First-principles data

SrBi2O4 [Pbam] was studied in r2SCAN+rVV10, where its formation energy equals -1.79 eV per atom.